{"formula": "rhombohedral COTe", "sg": "#160", "xc": "DFT (r2SCAN)", "calculated lowest direct bandgap [eV]": 3.498}
{"formula": "rhombohedral ordered AlP₀.₂Sb₀.₈", "sg": "#160", "xc": "r2SCAN+rVV10", "calculated lowest direct bandgap [eV]": 0.653}